First-principles data

When one impact of a neutral 25 eV Xe atom on fluorinated monoclinic HfO₂(1̄11) with 18.3 × 10¹⁴ F atoms/cm² (incident at 0° to the surface normal, trajectory 1.14 Å from F (height 1.0 Å above the top) and 1.30 Å from Hf (depth 0.5 Å below the top), 0 K slab) is calculated with r²SCAN molecular dynamics (remark: the total energy wasn't well conserved; one trajectory, not a mean), the greatest recoil energy of any of the slab's O atoms is 0.70 eV, the greatest recoil energy of any of the slab's Hf atoms is 3.75 eV and the greatest recoil energy of any of the slab's F atoms is 2.46 eV.